Calculated properties

CdNa2Se2 (P-4m2, No. 115) / r2SCAN+rVV10 / rate of energy dissipation of a hot electron by POP scattering: 1.047 eV/ps / hot-electron polar optical phonon emission time: 14.8 fs / hot-electron effective mass: 0.195 m_e / 1/ε_∞ − 1/ε_0 entering the cooling rate: 0.0925